formula & space group & theory & volume [Å³/atom] \\
\hline
BaRu2P2 & Fmmm, No. 69 & MS-B86bl & 20.0 \\
ScBiS2 & P1 & r2SCAN & 25.6 \\